Compound, Case, Functional, Remark, Result
amorphous SiO2 with 4.1 OH per nm², "inhibitor layer of ethanol (bound by EtOH + OH* → C2H5O* + H2O), 1.45 nm² cell", ωB97M-V//r2SCAN+rVV10, r2SCAN+rVV10 missed its lab check on layers' densities and losses; one patch of a glass that a learned potential made; the slab has a lower form; this layer may not form, saturation coverage (until sites run out or further molecules gain over 0.5 eV less than the first) 3.4 molecules per nm²
an adlayer of EtCp on Rh(111), 1.57 nm² cell, optB88-vdW//rev-vdW-DF2, "not checked against measurements; a forced packing, past saturation", "mean formation energy per adsorbate (3.8 per nm², against CH4(g) and H2(g)) 5.89 eV"
"ZrO2 in the tetragonal P42/nmc structure with Y replacing 6.25% of the cations, charge-balanced by vacancies on 1.56% of the O sites", "clamped to the polar phase's (001) plane at -1% biaxial strain, in its own lowest orientation, one quasi-random Zr30Y2O63 cell", DFT (LDA), the same calculation in r2SCAN+rVV10 missed its lab check, "mean static permittivity (at fixed strain) 35.9; static permittivity normal to the film (at fixed strain, with its fourfold axis in the film's plane) 43.6; lowest principal static permittivity (at fixed strain) 22.2; middle principal static permittivity (at fixed strain) 40.6; highest principal static permittivity (at fixed strain) 45.0"
"clean NiSi(010) (Pnma setting, b the shortest axis)", "surface Si atom (bonded to H, 4 Ni and Si; 0.1 Å above the adsorbate-free surface's top heavy atom; one of 2 alike) beside reacted H2Se (split into Se (on Ni and Si) and 2 × H (on Si)), coverage 0.89 per nm²", r2SCAN+rVV10, "the thin slab distorts; the surface is metastable, as it has a lower form; other products may be lower", bond length Si-H 1.50 Å; shortest bond length Si-Ni 2.28 Å; longest bond length Si-Ni 2.45 Å; bond length Si-Si 2.47 Å
the reaction NiO(acac)* → NiO* + acac* on Ni(111), acac: acetylacetonate, rev-vdW-DF2, this method puts whole depositions too far uphill, reaction energy (each species adsorbed separately) 0.63 eV
gas-phase proton-transfer reaction WOCl4 + CH3OH → WO(CH3O)Cl3 + HCl, -, ωB97X-D3(BJ), -, "activation entropy at 298 K and 1 bar (from separated reactants, singlet path) -161.2 J/(mol K); zero-point contribution to the activation enthalpy (from separated reactants, singlet path) -8.1 kJ/mol"
gas-phase reaction GeMe3(OEt) → GeHMe3 + MeCHO, -, transition-state theory on r2SCAN-D4//PBE0-D3(BJ), not checked against measurements, log10 of the high-pressure rate constant in s⁻¹ (200 °C) -13.7; log10 of the high-pressure rate constant in s⁻¹ (300 °C) -9.0; log10 of the high-pressure rate constant in s⁻¹ (400 °C) -5.6
interstitial H atom close to the interface of HfO2/SiO2 with Si0.75Ge0.25(001) pseudomorphically strained to Si, "0.7 Å into the amorphous SiO2 from interface 4, the lower (001) face of Si0.75Ge0.25 against SiO2, bonded to 1 O at charge +1, bonded to 1 Si at charge -1", hybrid DFT (HSE06), one site in one model; shallow levels aren't counted; its depth differs with its charge, stable charge with the Fermi level at the VBM of Si0.75Ge0.25 1 e; stable charge with the Fermi level at the CBM of Si0.75Ge0.25 -1 e
SiCl2OCH(CH3)2 on (131)-oriented C54 TiSi2 with a mixed Si/Ti terminating layer (crystal axes chosen so that a < b < c), -, rev-vdW-DF2, "some starts fell apart, so it may be short-lived", net Bader charge on the adsorbate -0.76 e; work function change on adsorption (one adsorbate per 1.11 nm²) -0.12 eV; highest harmonic wavenumber of the adsorbate 3023 cm-1
non-crystalline In-Zn oxide of metal composition In:Zn = 1:2, "O atom (neighbours Zn at 2.03 Å (which has 5 O), In at 2.09 Å (3 O), In at 2.11 Å (5 O), Zn at 2.14 Å (4 O); 2.93 Å from the defect) at an O vacancy (charge 0; the missing O was bonded to 3 In and 1 Zn; nearest metals In at 1.2 Å, Zn at 2.1 Å, In at 2.3 Å, In at 3.1 Å and In at 3.2 Å)", LAK on r2SCAN geometries, "such values missed their lab check; a learned potential made the glass; the structure isn't a minimum in HSE06; the sign means little, as η is near 1", quadrupole coupling C_Q of ¹⁷O 2.48 MHz; field-gradient asymmetry η 0.93
free-standing β-Ga2O3 (001) slab (C2/m phase) with 6 cation layers, "indexed on a 12.2 × 3.0 × 5.8 Å cell, 2×1 cell, with 5 H2O taken up on each face per 37 Å² cell", r2SCAN+rVV10, not checked against measurements, "mean cation Bader charge in cation layer 1 (counted from the surface, mean of both faces) 1.95 e; mean cation Bader charge in cation layer 2 (counted from the surface, mean of both faces) 1.96 e; mean cation Bader charge in cation layer 3 (counted from the surface, mean of both faces) 1.95 e"
the gas-phase dissociation AlCl2(NSi2H6) → AlCl2 + NSi2H6, -, ωB97M-V//ωB97X-D3(BJ), not checked against measurements, bond dissociation energy at 0 K 4.85 eV